With LAK ΔSCF on r²SCAN geometries, we obtain for an O atom (neighbours Ga at 1.93 Å (which has 3 O), Zn at 1.96 Å (4 O), In at 2.13 Å (5 O), Zn at 2.25 Å (5 O); 3.06 Å from the defect) at an O vacancy (charge 0; the missing O was bonded to 2 Ga and 1 Zn; nearest metals Ga at 1.5 Å, Ga at 1.7 Å, Zn at 2.0 Å, Zn at 3.5 Å and Ga at 3.6 Å) in amorphous In-Ga-Zn oxide (In:Ga:Zn = 1:1:2) (remark: not checked against measurements; a learned potential made the glass) an O 1s XPS binding energy shift vs. the mean over O atoms in the defect-free film of -0.20 eV.